According to r²SCAN, Mg3CdSeTe3 in Amm2 has an avg. distance from Mg to its 4 NNs of 2.748 Å.